DFT results

Zr3In2Al (P4/mmm, tetragonal) was studied in r2SCAN, where its DOS near E_F (about ±0.4 eV) equals 0.633 states/eV per atom.

Within r2SCAN, a neutral interstitial Xe atom (Xe_i) in BaIrP (P213, cubic) (48-atom cell) is found to have a DOS near E_F (about ±0.4 eV) of 0.292 states/eV per atom.

Nb incorporated on the Pb sublattice (Nb_Pb) in PbO2 (Pnma, orthorhombic) (25% Nb) was studied in r2SCAN, where its DOS near E_F (about ±0.4 eV) equals 0.142 states/eV per atom.

Within optB88-vdW, Si incorporated on the Ge sublattice (Si_Ge) in LaIr2Ge (I41/amd, tetragonal) (12.5% Si) is found to have a DOS near E_F (about ±0.4 eV) of 0.412 states/eV per atom.

Cr incorporated on the Au sublattice (Cr_Au) in L12-ordered Au3Cu (1 in 24) was studied in PBEsol, where its DOS near E_F (about ±0.4 eV) equals 0.317 states/eV per atom, its spin polarization around the Fermi energy equals 0.24 %, its net spin magnetic moment per cell equals 3.908 μ_B and its highest spin moment of any atom equals 3.493 μ_B.

Within r2SCAN+SOC, Ru2Cl5I (Amm2, orthorhombic) is found to have a DOS near E_F (about ±0.4 eV) of 0.658 states/eV per atom.

Within PBEsol, MgSc4PdCu2 (R-3m, rhombohedral) is found to have a DOS near E_F (about ±0.4 eV) of 0.848 states/eV per atom.

Within r2SCAN, neutral antisite Ni on the Ta sublattice (Ni_Ta) in Ta2Pd9Ni (P4/mmm, tetragonal) (48-atom cell) (remark: doubtful) is found to have a DOS near E_F (about ±0.4 eV) of 0.485 states/eV per atom and a net spin magnetic moment per cell of 8.259 μ_B.

Within LDA, a neutral W vacancy (V_W) (site 3 of 3) in W2MoN3 (P1, triclinic) (36-atom cell) is found to have a DOS near E_F (about ±0.4 eV) of 0.455 states/eV per atom.

The neutral La self-interstitial (La_i) in La12Y3Sc (P4/mmm, tetragonal) (32-atom cell) was studied in LDA, where its DOS near E_F (about ±0.4 eV) equals 1.393 states/eV per atom.

A neutral interstitial N atom (N_i) in Ba3LaO4 (C2/m, monoclinic) (32-atom cell) was studied in r2SCAN, where its DOS near E_F (about ±0.4 eV) equals 0.125 states/eV per atom.

Fe substituting for In (site 1 of 2) in InBP2 (P3m1) (1 in 8) was studied in HSE06, where its DOS near E_F (about ±0.4 eV) equals 0.102 states/eV per atom.